crystal	case	theory	remark	result
surface reaction O3_ads → O2_ads + O_ads on Rh(111) with 6.0 × 10¹⁴ cm⁻² of preadsorbed O	simulation cell of 1.01 nm² in the surface plane	RPBE//rev-vdW-DF2	-	activation barrier for the back reaction starting from separately adsorbed products 1.86 eV; ETS relative to the gas-phase reactant -1.19 eV
surface dissociation of SiO* to O* + Si* on Mo(110) precovered by silicon (16.9 atoms nm⁻²)	simulation cell of 1.12 nm² in the surface plane	r²SCAN+rVV10//rev-vdW-DF2	the same calculation in rev-vdW-DF2 missed its lab check on clean surfaces' barriers; the surface itself rearranges; the layer rearranges into a higher form than its reference, and a lower one may exist; the barrier may be too high, as the path starts above the reactants' lowest state	activation barrier for the back reaction starting from separately adsorbed products 0.83 eV
reaction Al(CH3)3* → Al(CH3)2* + CH3* on Al-terminated θ-CuAl2(001) precovered with 15.7 Al per nm²	simulation cell of 1.46 nm² in the surface plane	RPBE//rev-vdW-DF2	the surface itself rearranges; the top lies below the separated reactants or products	activation barrier for the back reaction starting from separately adsorbed products 0.51 eV; ETS relative to the gas-phase reactant -0.14 eV; ETS(covered) − ETS(clean), both relative to the gas phase -0.23 eV
MoO2Cl2(ads) → MoO2Cl(ads) + Cl(ads) on MoSi2(112) (tetragonal, Si termination, O precoverage 12.1 nm⁻²)	simulation cell of 1.24 nm² in the surface plane	RPBE//rev-vdW-DF2	the surface itself rearranges; the layer rearranges into a higher form than its reference, and a lower one may exist; the layer has a lower arrangement that the search missed; the saddle has no imaginary mode on a rigid slab; may include a further rebuilding of the surface; DFT didn't follow the whole path	activation barrier for the back reaction starting from separately adsorbed products 1.78 eV
dissociation of adsorbed O2 into 2 O adatoms on Ir(111) at an acetylacetonate coverage of 3.1 nm⁻²	1.61 nm² cell, acac: acetylacetonate	rev-vdW-DF2	this method missed its lab check on clean surfaces' barriers; the layer rearranges into a lower form than its reference; the layer has a lower arrangement that the search missed; the barrier may be far too high, as the path may not begin at the reactant's lowest pose; counts from the reactant's rearranged layer; the top may be too high, as its layer is in a higher form than the reactant's; the search may have missed a lower arrangement of the layer	activation barrier for the back reaction starting from separately adsorbed products 2.61 eV
Si2H6* dissociation to SiH3SiH2* + H* on Si/Ru(0001) with 11.8 Si atoms/nm²	simulation cell of 1.02 nm² in the surface plane	r²SCAN+rVV10//rev-vdW-DF2	the same calculation in rev-vdW-DF2 missed its lab check on clean surfaces' barriers; the surface itself rearranges; the layer rearranges into a lower form than its reference; the layer has a lower arrangement that the search missed	activation barrier for the back reaction starting from separately adsorbed products 1.94 eV